DFT results

amorphous Ta0.59Lu0.22Si0.19O2.19 | r²SCAN+rVV10 (remark: a learned potential made the glass) | average Born effective charge of Lu: 3.89 e | average Born effective charge of O: -2.25 e | average Born effective charge of Si: 3.74 e | average Born effective charge of Ta: 5.68 e
amorphous Si0.73Al0.15Sr0.12O1.81 | r²SCAN+rVV10 (remark: a learned potential made the glass) | average Born effective charge of Al: 2.66 e | average Born effective charge of O: -1.68 e | average Born effective charge of Si: 3.19 e | average Born effective charge of Sr: 2.43 e
amorphous Zn0.75Hf0.25O1.25 | r²SCAN+rVV10 (remark: a learned potential made the glass) | average Born effective charge of Hf: 4.80 e | average Born effective charge of O: -2.24 e | average Born effective charge of Zn: 2.13 e
amorphous Zn42Ga30Sn14W14 oxide | r²SCAN+rVV10 (remark: a learned potential made the glass) | average Born effective charge of Ga: 3.05 e | average Born effective charge of O: -2.00 e | average Born effective charge of Sn: 3.98 e | average Born effective charge of W: 5.33 e | average Born effective charge of Zn: 2.22 e
amorphous Al0.78Si0.22O1.61 | r²SCAN+rVV10 (remark: a learned potential made the glass) | average Born effective charge of Al: 2.80 e | average Born effective charge of O: -1.79 e | average Born effective charge of Si: 3.15 e
amorphous S0.48Te0.27Ge0.25 | r²SCAN+rVV10 (remark: a learned potential made the glass) | average Born effective charge of Ge: 2.59 e | average Born effective charge of S: -1.41 e | average Born effective charge of Te: 0.11 e
amorphous S0.58As0.32Ge0.1 | r²SCAN+rVV10 (remark: a learned potential made the glass) | average Born effective charge of As: 1.52 e | average Born effective charge of Ge: 2.65 e | average Born effective charge of S: -1.30 e
amorphous Ba0.1Te0.9O1.9 | r²SCAN+rVV10 (remark: a learned potential made the glass) | average Born effective charge of Ba: 2.93 e | average Born effective charge of O: -2.18 e | average Born effective charge of Te: 4.28 e
amorphous silicon boron aluminum oxynitride (B/(Si+B+Al) = 0.23, Al/(Si+B+Al) = 0.22, N/(N+O) = 0.5) | r²SCAN+rVV10 (remark: a learned potential made the glass) | average Born effective charge of Al: 2.82 e | average Born effective charge of B: 2.07 e | average Born effective charge of N: -2.19 e | average Born effective charge of O: -1.85 e | average Born effective charge of Si: 3.24 e
amorphous Se0.64Ge0.36 | r²SCAN+rVV10 (remark: a learned potential made the glass) | average Born effective charge of Ge: 2.29 e | average Born effective charge of Se: -1.29 e
amorphous Al0.95La0.05Ox | r²SCAN+rVV10 (remark: a learned potential made the glass) | average Born effective charge of Al: 2.76 e | average Born effective charge of La: 3.88 e | average Born effective charge of O: -1.88 e
amorphous Ge27Se73 | r²SCAN+rVV10 (remark: a learned potential made the glass) | average Born effective charge of Ge: 2.37 e | average Born effective charge of Se: -0.88 e